{"formula": "tellurium-doped 2H-WSe2 (P63/mmc) at a doping level of 6.7×10²⁰ atoms/cm³ (2.08% Se-site substitution)", "case": "bulk layered crystal, periodic array of neutral dopants, at the undoped r2SCAN+rVV10 lattice, no spin-orbit coupling", "xc": "TASK on r2SCAN+rVV10 geometries", "remark": "not checked against measurements", "doped-to-undoped conduction band velocity ratio at the filling level for one electron per dopant, corrected for supercell band folding": 1, "spectral weight of the unfolded conduction band at the level corresponding to one electron per dopant [%]": 98, "Te-derived fraction of the conduction band (CB) at the nominal Fermi level for one electron per impurity [%]": 1.2, "projected weight of the undoped conduction band on the atom to be replaced, at the level one electron per dopant would reach [%]": 0.5}
{"formula": "thermal ALD of CoSi2 on Co/Si-terminated CoSi2(110) from Co(iPr-amd)2, then SiHCl3, then H2", "case": "doses: 10 Pa for 2 s then 100 Pa for 10 s then 100 Pa for 10 s, with 5 s purges, iPr-amd: N,N'-diisopropylacetamidinate", "xc": "a mean-field microkinetic model on rev-vdW-DF2 (worse than guessing on published processes)", "remark": "this model missed its lab check; the precursor already loosens a ligand as it lands; the model has no sink for the precursor's carbon, so any that stays limits growth; some by-products' volatility is assumed; self-limited growth, off the film's composition", "net Co atom uptake per ALD cycle at 400 °C [atoms/nm²]": 0.85, "net Si atom uptake per ALD cycle at 400 °C [atoms/nm²]": 0.034}
{"formula": "amorphous In-Zn-O with In:Zn = 1:5", "case": "O atom (bonded to 4 Zn; 3.79 Å from the defect) at an O vacancy holding two H (charge 0; as two H on metals; the missing O was bonded to 2 In and 2 Zn; nearest metals Zn at 2.1 Å, Zn at 2.1 Å, In at 2.2 Å, In at 2.8 Å and Zn at 3.2 Å)", "xc": "LAK on r2SCAN geometries", "remark": "such values missed their lab check; a learned potential made the glass", "¹⁷O quadrupole coupling C_Q (eQV_zz/h) [MHz]": -1.71}
{"formula": "amorphous HfO2 on amorphous SiO2", "case": "Hf atom (bonded to 6 O at 2.01 to 2.22 Å; 4.2 Å from the defect's centre; 1.5 Å into the amorphous HfO2 from the interface) at interstitial O (charge -2; 0.3 Å into the amorphous SiO2 from the interface) in a stack", "xc": "PBEsol ΔSCF on HSE06 geometries", "remark": "atoms' shifts narrowly missed their lab check; one small model of the interface; includes a wider rearrangement of the stack; atoms move off their sites; the frozen core made Hf's shifts 21% too large in test molecules", "Hf 4f BE shift (reference: mean peak position inside the amorphous HfO2, defect absent) [eV]": -0.45, "initial-state component of the Hf 4f binding-energy shift, referenced to the average peak position inside the pristine a-HfO2 [eV]": -0.61, "final-state contribution to the Hf 4f core-level shift relative to the mean line inside defect-free amorphous HfO2 [eV]": 0.16}
{"formula": "α-cristobalite SiO2(101) with 4.9 single silanols per nm²", "case": "C atom (in C7H19HfN2O; bonded to 3 H and N; 3.9 Å above the adsorbate-free surface's top heavy atom) of the adsorbed product of the step O-Hf(NEtMe)3* + MeOH → O-Hf(NEtMe)2(OMe)* + HNEtMe (earlier: Hf(NEtMe)4 binds at O-H and loses NEtMe as HNEtMe), coverage 0.61 per nm²", "xc": "PBEsol ΔSCF on r2SCAN+rVV10 geometries", "remark": "not checked against measurements; the product may have lower forms", "core-level C 1s binding-energy shift relative to C bonded to 3 H and N in gaseous Hf(NEtMe)4, a mean over 4 such atoms [eV]": -0.21}
{"formula": "a-ZrF4", "case": "ligand transfer F* + Si(CH3)4 → CH3* + SiF(CH3)3, which hands CH3 to a top Zr atom (originally bonded to 6 F), 1.39 nm² cell", "xc": "r2SCAN+rVV10", "remark": "not checked against measurements; one site of one small amorphous model", "adsorption energy before reaction (negative if bound) [eV]": -0.48, "energy of reaction between the separated reactants and the separated products [eV]": 0.80, "E(adsorbed products) − E(separated reactants) [eV]": -0.18, "product desorption energy [eV]": 0.97}
{"formula": "alpha-Al2O3", "sg": "R-3c", "case": "Zr-Hf pair (Zr_Al–Hf_Al), charge -1, spin 1/2, about C1 symmetry, nucleus: Al with 6 O at 1.74 to 2.06 Å, 3.33 Å from the atom with the most spin, mean of 2 alike", "xc": "hybrid DFT (HSE06)", "remark": "the isotropic part lacks core polarization", "smallest-magnitude principal component of A(²⁷Al) [MHz]": 17.6, "aluminum-27 A-tensor principal value ranked second by magnitude [MHz]": 17.7, "largest-magnitude principal value of the ²⁷Al hyperfine tensor [MHz]": 21.0}
{"formula": "reaction H2* → 2 H* on Si-terminated MnP-type RhSi(011) (axes b < a < c) precovered with 12.6 Si per nm²", "case": "1.58 nm² cell", "xc": "rev-vdW-DF2", "remark": "the search may have missed a lower arrangement of the layer", "H···H distance in the TS, breaking bond [Å]": 1.00, "TS imaginary mode frequency with a frozen slab (absolute value) [cm⁻¹]": 876, "net charge on the adsorbate at the saddle point (Bader partitioning) [e]": -0.32, "zero-point energy contribution to the forward activation barrier [eV]": -0.02}
{"formula": "4H-SiC", "case": "Cl-As pair (Cl_C–As_Si), 4H polytype, charge -1, spin 1/2, on the hexagonal site of C and the hexagonal site of Si, about C1 symmetry, nucleus: Si with 4 C at 1.88 to 1.89 Å, 2.66 Å from the atom with the most spin", "xc": "DD-PBE0 on HSE06 geometries", "atomic spin population (Voronoi partitioning) [electrons]": 0.060}
{"formula": "ceria (CeO2)", "sg": "Fm-3m", "case": "substitutional Rh on the Ce site (Rh_Ce)", "xc": "hybrid DFT (HSE06)", "free-to-bound emission linewidth at 300 K (hole capture in charge state -1) [eV]": 0.47}
{"formula": "Pd_Rh in RhAl(110) (Al/Rh-terminated, site depth 2.3 Å)", "xc": "RPBE on rescaled rev-vdW-DF2 geometries", "remark": "the same calculation in rev-vdW-DF2 missed its lab check on pure metals", "substitutional energy of Pd at the Rh site (μ_Pd and μ_Rh from the pure solids) [eV]": 0.36, "segregation energy E_seg with respect to the same type of site at a depth of 4.3 Å (negative if this site is favoured) [eV]": -0.22}
{"formula": "amorphous HfAl2O5", "case": "reaction Hf-O + HBr → Hf-Br + H-O of one molecule with one Hf-O bond, at one 2.04 Å bond picked for a low transition state and for a low product, with the attacked Hf bonded to 7 O, and the leaving O to 3 Hf at angles of 99° and 111° to the bond", "xc": "r2SCAN+rVV10", "remark": "a learned potential made the glass; other bonds change too; the molecule falls apart with no barrier", "ZPE(products) − ZPE(free reactant molecule) − ZPE(empty glass) [eV]": 0.18}
{"formula": "bare (0001)-oriented cobalt surface", "case": "ordered monolayer of the thiol C18H38S (R-SH → RS* + ½ H2, R = octadecyl), 4.76 molecules per nm², 1 per cell", "xc": "rev-vdW-DF2", "number of gauche defects in the chains [per cell]": 0, "average number of bonds to the surface [per molecule]": 3, "avg. bond length, adsorbate S to substrate Co [Å]": 2.26}
{"formula": "WS2", "sg": "P63/mmc", "case": "2H polytype, in shear on (10-10) along [-12-10], other stresses relaxed", "xc": "optB88-vdW", "remark": "the same calculation in r2SCAN+rVV10 missed its lab check; in r2SCAN+rVV10 an instability sets in before the peak", "ideal shear strength (ISS) taken as the first peak in true stress [GPa]": 11.9}
{"formula": "substitutional indium on an palladium site in a-Pd80Si20", "case": "mean over sites", "xc": "DFT (r2SCAN)", "remark": "not checked against measurements; a learned potential made the glass", "substitutional formation energy referenced to bulk In and bulk Pd [eV]": -0.19}
{"formula": "fluorinated m-ZrO2(-111) with 18.0 F/nm²", "case": "reaction ZrI3* + F* → Zr vacancy + ZrFI3(g) at a top Zr atom (originally bonded to 6 F; already out on the surface, 6.4 Å from its lattice site), in a rebuilt form of the surface, 1.33 nm² cell", "xc": "RPBE//r2SCAN+rVV10", "remark": "not checked against measurements; the surface has many rebuilt forms, and lower ones may exist; the surface is metastable, as it has a lower form", "desorption energy (E_des) of the etch product [eV]": 0.44}
{"formula": "hydrogen-passivated Ge(100)-2×1 surface with one hydrogen atom on each dimer atom", "case": "etch step (*Ge)2(*GeH)GeH + F2(g) → (*Ge)(*GeH)GeHF + *GeF (F2 breaking the Ge-Ge back bond), 1.28 nm² cell", "xc": "RPBE//r2SCAN+rVV10", "remark": "not checked against measurements", "E(product) − E(separated reactants) [eV]": -4.84}
{"formula": "(2×2)-O_fcc/Ir(111) at θ_O = 0.25", "case": "surface Ir atom (bonded to 9 Ir, and to N of the adsorbate; 1.1 Å below the adsorbate-free surface's top heavy atom) beside reacted SiH3(NEt2) (split into C4H11NSi (on Ir and O), OH (with O from the slab, with no bond to the surface) and H (on Ir)), coverage 0.98 per nm²", "xc": "r2SCAN on r2SCAN+rVV10 geometries", "remark": "other products may be lower", "Bader effective charge of iridium in the ground state [e]": 0.14, "atoms-in-molecules (AIM) charge on Ir with the core vacancy present and its charge counted [e]": -0.02}
{"formula": "O vacancy with added S near the amorphous HfO2/amorphous InGaZn4O7 interface", "case": "0.2 Å into the amorphous HfO2 from interface 1", "xc": "HISS", "remark": "one site in one model; a metastable level in HSE06; the defect moves or rebonds away from this site; includes a wider rearrangement of the stack; an unsure charge correction; its depth differs with its charge; the same calculation in HSE06 missed its lab check", "thermodynamic transition level ε(+5/+4) relative to the valence band maximum of amorphous InGaZn4O7 [eV]": 2.04}
{"formula": "α-quartz GeO2", "sg": "P3121", "case": "N-Hf pair (N_O–Hf_Ge), charge +1, spin 1, about C1 symmetry", "xc": "DD-PBE0 on HSE06 geometries", "remark": "such values missed their lab check; not corrected for spin contamination; values under 150 MHz may be the supercell's", "ZFS parameter D (spin-spin only) [MHz]": 53607, "unsigned ZFS E value (electron spin dipolar term only) [MHz]": 25}
{"formula": "orthorhombic Hf0.5Zr0.5O2(100) slab supported on non-crystalline SiO2", "case": "O atom (bonded to 1 O at 1.46 Å, 2 Hf at 2.10 to 2.29 Å and 1 Zr at 2.21 Å; 2.5 Å from the defect's centre; 2.1 Å into the orthorhombic Hf0.5Zr0.5O2 from the interface) at an O vacancy with added 2 F (charge +2; 0.3 Å into the orthorhombic Hf0.5Zr0.5O2 from the interface) in a stack", "xc": "PBEsol ΔSCF on HSE06 geometries", "remark": "atoms' shifts narrowly missed their lab check; one small model of the interface; the alloy is an ordered stand-in; the defect has rebonded away from its first site; a final state kept from drawing electrons into an empty level", "O 1s XPS shift relative to the mean line of pristine orthorhombic Hf0.5Zr0.5O2 [eV]": 3.18, "initial-state part of the O 1s shift relative to the mean line inside the orthorhombic Hf0.5Zr0.5O2 without the defect [eV]": 2.85, "O 1s core-level shift due to final-state effects, taking as reference the mean line inside the defect-free orthorhombic Hf0.5Zr0.5O2 film [eV]": 0.33}
{"formula": "Ni2Si", "sg": "Pnma", "case": "vacancy-mediated migration of Mg, on Ni's site, paired with a vacancy of Ni, axes b < a < c", "xc": "optB86b-vdW on r2SCAN geometries", "remark": "not checked against measurements", "binding energy of the solute–vacancy pair (positive values mean binding) [eV]": 0.28}
{"formula": "amorphous In-Zn-O with In:Zn = 1:2", "case": "Zn atom (bonded to 4 O; 3.36 Å from the defect) at interstitial H (charge -1; as H on metal; nearest metals In at 1.9 Å, Zn at 2.0 Å, In at 2.2 Å, In at 3.2 Å and In at 3.2 Å)", "xc": "HSE06 on r2SCAN geometries", "remark": "such values missed their lab check; a learned potential made the glass; usually not the lowest form at this charge", "electric quadrupole interaction constant C_Q(⁶⁷Zn) [MHz]": -26.6}
{"formula": "AlN", "sg": "P63mc", "case": "substitutional Ca on the Al site at a pure-edge threading dislocation (b = a), Burgers vector 1/3⟨11-20⟩, line along [0001], glide plane (1-100), core structure: 4 ring, one defect per 10.0 Å of line", "xc": "DFT (r2SCAN)", "nearest-neighbour distance of Ca in the bulk, charge state -1 [Å]": 2.20, "Löwdin charge of Ca in the bulk, charge state -1 [e]": 1.84}
{"formula": "m-HfO2", "case": "H-W pair (H_i–W_Hf), net spin 1 μB at charge 0 and 2 μB at charge -1", "xc": "hybrid DFT (HSE06)", "remark": "such values missed their lab check", "E_rel (q = 0, from the q = -1 geometry) [eV]": 1.38, "electron–phonon coupling strength (Huang–Rhys factor) in charge state 0, from the geometry of charge state -1": 36, "effective harmonic phonon energy of the q = 0 potential energy curve in the 0/-1 configuration coordinate diagram [meV]": 33, "E_rel (q = -1, from the q = 0 geometry) [eV]": 1.23, "electron–phonon coupling strength (Huang–Rhys factor) in charge state -1, from the geometry of charge state 0": 39, "effective harmonic phonon energy of the q = -1 potential energy curve in the 0/-1 configuration coordinate diagram [meV]": 26}
{"formula": "C", "sg": "Fd-3m", "case": "Be on C's site next to Mg on C's site, charge -1, spin 1/2, about Cs symmetry, nucleus: C with 4 C at 1.53 to 1.55 Å, 2.38 Å from the atom with the most spin, mean of 2 alike", "xc": "PBEsol on HSE06 geometries", "isotropic ¹³C hyperfine coupling constant [MHz]": 21.8, "dipolar ¹³C hyperfine coupling constant T (A∥ = a_iso + 2T) [MHz]": 4.00, "atomic spin population (Voronoi partitioning) [electrons]": 0.030}
{"formula": "the reaction Ni(tmeda)(CH3)Cl* + H* → Ni(tmeda)Cl* + CH4* on Al-terminated NiAl(100)", "case": "tmeda: tetramethylethylenediamine", "xc": "optB88-vdW//rev-vdW-DF2", "remark": "the same calculation in rev-vdW-DF2 missed its lab check; a bond is so stretched that an adsorbate may be little more than its pieces", "activation energy relative to the separately adsorbed reactants [eV]": 1.21}
{"formula": "the reactant complex of the gas-phase abstraction Ir(Me-amd)(CO)2 + O → Ir(CH3NC(CH2)NCH3)(CO)2 + OH", "case": "triplet; Me-amd: N,N'-dimethylacetamidinate", "xc": "PBE0-D3(BJ)//ωB97X-D3(BJ)", "remark": "not checked against measurements", "enthalpy minus the summed enthalpies of the isolated reactants, all at 298 K [kJ mol⁻¹]": -113.6}
{"formula": "Si0.5Ge0.5(100), with OH on each dimer's Si and H on its Ge, on alternate sides of the row", "case": "band of the bend of GeH bonded to three Si (2 modes per cell) at the reacting site after the step O-H* + HfCl4 → O-HfCl3* + HCl, 1.2 nm² cell", "xc": "rev-vdW-DF2", "remark": "one random arrangement of the alloy; the product may have lower forms", "intensity-weighted band centre (harmonic) [cm⁻¹]": 533}
{"formula": "Ru(0001), with a quarter layer of O in hcp hollows (2×2)", "case": "I atom (bonded to H, and to Ru of the surface) of intact adsorbed HI, coverage 0.99 per nm²", "xc": "r2SCAN ΔSCF on r2SCAN+rVV10 geometries", "remark": "its lab check passed, but had no case like this; at best metastable, as a reacted form is lower", "I 3d5/2 binding energy (referenced to the Fermi level, calibrated to one measured line) [eV]": 620.76}
{"formula": "adsorbate-free amorphous InGaZnO4", "case": "reaction WF6 → WF5* + F* (dissociative adsorption), 1.16 nm² cell", "xc": "rev-vdW-DF2//r2SCAN+rVV10", "remark": "not checked against measurements; one patch of a glass that a learned potential made; other bonds change too", "energy of reaction from isolated reactants to product [eV]": -2.07}
{"formula": "wurtzite ZnO", "sg": "P63mc", "case": "S-Na pair (S_O–Na_Zn), charge 0, spin 1/2, about C3v symmetry, nucleus: Zn with 3 O at 1.93 to 1.96 Å and 1 S at 2.28 Å, 2.28 Å from the atom with the most spin, mean of 3 alike", "xc": "hybrid DFT (HSE06)", "remark": "this charge is never the stable one; the isotropic part lacks core polarization", "smallest-magnitude principal value of the ⁶⁷Zn hyperfine tensor [MHz]": -10.8, "⁶⁷Zn principal hyperfine coupling constant (intermediate in magnitude) [MHz]": -11.7, "⁶⁷Zn HFC tensor eigenvalue of greatest magnitude [MHz]": -15.3}